Simulation summary

With HSE06 on r²SCAN+rVV10 geometries, we obtain for Pb in place of Ba at the 180° domain wall on (100) in tetragonal BaTiO3 (with a and b clamped to SrTiO3, charge 0, defect at (0, 0, 0) of the non-polar parent's cell, one defect per 65 Å² of wall, wall moving held flat) (remark: not checked against measurements; may not be converged with the cell's length) a barrier for the same area of wall without the defect of 0.435 eV.
Calculations on monoclinic (P21/c) Hf0.5Zr0.5O2 with Y on 3.12% of the cation sites and F on 1.56% of the anion sites (stress-free, one quasi-random Zr16Hf15YO63F cell) with r²SCAN+rVV10 yield an effective coordination number of O of 3.4, a mean bond length of O of 2.137 Å, an effective coordination number of F of 2.9 and a mean bond length of F of 2.193 Å.